Computed values

PBEsol gives TiZn2Si in P4/mmm, #123 a mean atomic volume of 13.8 Å³/atom.
LDA gives Sc4ZrCu in P4/mmm, #123 an electronic density of states near the Fermi level (within about 0.2 eV) of 1.262 states/eV per atom.